Simulation summary

Li<sub>2</sub>CuCoF<sub>6</sub> [P2<sub>1</sub>/c, #14] by r2SCAN+U -> lithium electric field gradient (V<sub>zz</sub>) -0.11 ×10²¹ V/m², (V<sub>xx</sub> − V<sub>yy</sub>)/V<sub>zz</sub> at the Li site 0.73, size of the Li NMR quadrupolar coupling C<sub>Q</sub> 0.106 MHz, highest NQR transition frequency for Li 0.058 MHz, copper electric field gradient (V<sub>zz</sub>) -19.9 ×10²¹ V/m², (V<sub>xx</sub> − V<sub>yy</sub>)/V<sub>zz</sub> at the Cu site 0.17